crystal	space group	case	functional	bulk modulus [GPa]
NbZr<sub>2</sub>C<sub>2</sub>	Immm	-	hybrid DFT (HSE06)	190
TiAlTa<sub>2</sub>O<sub>8</sub>	P2	-	MACE-MPA-0 (machine-learned potential)	190
VCd3	Pm-3m	on the lattice of NbCd3	MACE-MPA-0 (machine-learned potential)	68
SrAg<sub>2</sub>S<sub>2</sub>	I4<sub>1</sub>/amd	-	SevenNet-0 (machine-learned potential)	36
AgIrPt4Al8	P2/m	-	PET-OMat-S (machine-learned potential)	148
Ni3Au2AgSn2	Amm2	-	PET-OMat-S (machine-learned potential)	109
Pb5Ge2Sn3	Imm2	-	PET-MAD-S 1.6 (machine-learned potential)	40
TaTi<sub>7</sub>N<sub>4</sub>	P3m1	-	MACE-MPA-0 (machine-learned potential)	189
BaPb<sub>3</sub>S<sub>4</sub>	Cmmm	-	DFT (r2SCAN)	54
CrFe<sub>3</sub>	P6<sub>3</sub>/mmc	-	MACE-MPA-0 (machine-learned potential)	95
TiWCo9Cu	R3m	-	DFT (PBEsol)	243
CaInCl<sub>3</sub>	R3m	-	DFT (r2SCAN)	22
Ba3GaO	Pm-3m	-	MACE-MPA-0 (machine-learned potential)	31
Ti4InN2S	P-6m2	-	DFT (PBEsol)	170
CoTeBr	P3m1	on the lattice of RhTeBr	vdW-DF2	18
Ta<sub>3</sub>Co<sub>4</sub>Ge<sub>2</sub>Si<sub>2</sub>	Immm	-	DFT (PBEsol)	231